{"formula": "Hf2NS", "sg": "P4/mmm, #123", "xc": "DFT (PBE)", "density of states within about 0.2 eV of the Fermi level [states/eV per atom]": 0.512, "mean Fermi velocity [10⁵ m/s]": 8.092}
{"formula": "AuBiBr4", "sg": "Cmmm", "xc": "r²SCAN+D3(BJ)", "remark": "doubtful: it includes the strain energy of another functional's geometry", "formation energy [eV per atom]": -0.65}